Formula  Space group  Case  Method  Remark  Change in work function (Φ − Φ_clean) [eV]
cubic iridium  Fm3̄m  solute element Al at the (111)-oriented free surface, Al substituting for a surface-layer Ir atom at the foot of the close-packed B-type step (triangular microfacet) on unreconstructed vicinal (332), terrace width 12.5 Å, one Al per 8.1 Å of step  PBEsol  converged only to about 0.04 eV  -0.07
Cu  Fm-3m  adsorbed atomic P on the (100) surface, unreconstructed, with the step along [011], on the vicinal (9 -1 1) surface with terraces 11.4 Å wide, one P per 7.6 Å of step, with P at the step, bonded to 2 Cu of the step's foot, 2 Cu of the terrace and 1 Cu of the step's edge  PBEsol  converged only to about 0.04 eV  0.11